Calculated properties

With SOGGA, we obtain for Nb4Rh4SbP3 (space group P-43m) a calculated bandgap of 0.00 eV.

Calculations on tetragonal MgIn$_2$GeN$_4$ (space group I$\bar{4}$, No. 82) with DFT (LDA) yield a calculated bandgap of 0.90 eV.

With DFT-HSE06, we obtain for rhombohedral AlBAs$_2$ (space group R3m, No. 160) (at 5 GPa) a calculated bandgap of 1.10 eV.

Experiment gives NiSi (Pnma) a band gap of 0 eV (metallic, no gap). Calculations on MnP-type NiSi (space group Pnma) with DFT-HSE06 yield a calculated bandgap of 0.00 eV.